DFT results

When chalcopyrite copper gallium telluride (+1% uniaxial strain along [100]) is calculated with HSE06, the volume is 27.7 Å³ per atom.